Simulation summary

Within scalar-relativistic LDA, an isolated pair of neutral N and Nb atoms (lowest electronic state found, relative to the separate atoms) (remark: not checked against measurements) is found to have a potential energy of interaction with the atoms 0.15 Å apart of 9471.7 eV, a potential energy of interaction with the atoms 0.2 Å apart of 5556.3 eV, a potential energy of interaction with the atoms 0.25 Å apart of 3554.1 eV, a potential energy of interaction with the atoms 0.3 Å apart of 2341.0 eV, a potential energy of interaction with the atoms 0.35 Å apart of 1591.7 eV and a potential energy of interaction with the atoms 0.4 Å apart of 1117.5 eV. The aluminum–hydrogen complex (Al_C–H_i) in cubic diamond (C) (most stable configuration of each charge state) was studied in DD-r²SCAN (remark: the pair may not be bound), where its min eig(Pij), elastic dipole tensor, q = -2, EF − E_VBM = 0 (positive for expansion) equals 31.0 eV, its middle eigenvalue of the elastic dipole tensor, charge state -2, EF at the valence band maximum (positive for lattice expansion) equals 35.3 eV and its maximum principal elastic dipole, charge -2, EF − E_VBM = 0 (positive for expansion) equals 72.6 eV. Within transition-state theory on r²SCAN+rVV10 (no better than guessing on published processes), the initial uptake of bis(acetylacetonato)dicarbonylruthenium with no inhibitor on native tungsten oxide, modeled as amorphous WO3 with 4.1 OH groups per nm², relative to amorphous SiO2 with 4.1 OH groups per nm² (precursor pressure of 10 Pa) (remark: this method missed its lab check on sticking probabilities; first steps on ideal surfaces, not a film's selectivity; one patch of a glass that a learned potential made; the limits are for a further step that takes 1 s or no time; the slab has a lower form; this approach missed its lab check on selectivity; uptake on SiO2 is rough; uptake on oxidised W may be too high) is found to have a lower-bound log₁₀ uptake-rate ratio, oxidised W/SiO2, at 150 °C of 2.0 and an upper limit of lg(R_W,ox/R_SiO2) at T = 150 °C of 7.0. Within harmonic transition-state theory on rev-vdW-DF2, the reaction Al(C2H5)(EtCp)* → Al(C2H5)* + (EtCp)* on Al-terminated RuAl(100) (remark: this method missed its lab check on barriers) is found to have a base-10 logarithm of the forward reaction rate constant in s⁻¹ at 200 °C of 7.3, a base-10 logarithm of the forward reaction rate constant in s⁻¹ at 300 °C of 8.5, a base-10 logarithm of the forward reaction rate constant in s⁻¹ at 400 °C of 9.3 and a log10 kb (s⁻¹ per site, unit coverages) at 300 °C of 9.6.